DFT results

At the r²SCAN level, a neutral Lu vacancy in Lu2AlNbO7 (space group Cm) (supercell size: 33 atoms) (remark: doubtful: two programs disagree under PBEsol) shows a net spin moment of the cell of 3 μB.